Calculated properties

[r²SCAN] interstitial H in amorphous InGaZnO4, charge -1, with H bonded to Zn at 1.69 Å, In at 1.85 Å, and 2.54 Å from the nearest O (remark: a learned potential made the glass; this method's wavenumbers just missed their lab check): highest H vibrational frequency in the harmonic approximation = 1726 1/cm, Bader charge on H = -0.45 e